First-principles data

According to DFT (r2SCAN), a neutral vacant Sb site (site 2 of 3) in AgCa₂Ni₃Sb₄ (P-4m2, no. 115) (30 atoms per supercell, pure elements as reference) has a defect formation energy of 1.21 eV. According to DSH, ordered Hf₂.₅Zr₀.₅N₂O₃ (Cm, no. 8) has a computed widest band gap in the vicinity of the Fermi level of 5.093 eV and a computed E_gap (HOMO-LUMO) of 5.093 eV. As measured, undoped TeZn (cubic, F-43m) has a band gap of 2.25 eV (300 K). At the hybrid DFT (HSE06) level, Ga replacing Zn (site 1 of 2) in TeZn (Pmmn, no. 59) (1 of 12 replaced) shows a computed widest band gap in the vicinity of the Fermi level of 1.275 eV and a computed E_gap (HOMO-LUMO) of 0.000 eV. According to DFT-PBEsol, Ca₆NiSb₂ (P-62m, no. 189) has an electronic density of states near the Fermi level (within about 0.2 eV) of 0.684 states/eV per atom, a G_VRH of 22.17 GPa, an E_Hill of 55.81 GPa, a single-crystal elastic constant C11 of 68.82 GPa, a single-crystal elastic constant C12 of 25.46 GPa and a single-crystal elastic constant C13 of 23.78 GPa.